Task: estimate the rev-vdW-DF2 result for Ga on In's site beside a vacancy of Se in free-standing monolayer InSe (remark: not checked against measurements).
Answer: binding energy of the complex for neutral pair from neutral constituents (positive means attraction) -0.20 eV

Task: estimate the HSE result for nickel atom replacing molybdenum next to a missing sulfur atom in a free-standing 2H-MoS2 monolayer (remark: not checked against measurements).
Answer: binding energy of the complex for neutral pair from neutral constituents (positive means attraction) 2.21 eV